DFT results

Al_In + F near the interface of amorphous HfO2 on amorphous In2O3, 0.3 Å into the amorphous In2O3 from interface 1
functional: DFT-HSE06
remark: one site in one model; the passivant doesn't stay bonded at the defect; includes a wider rearrangement of the stack; its depth differs with its charge; not checked against measurements
binding energy (positive if bound) relative to interstitial F 5.8 Å into the amorphous In2O3 (Fermi level at the VBM of amorphous In2O3): 1.29 eV